MnFe3 (No. 166) by GGA-PBEsol => energy of formation 0.06 eV/atom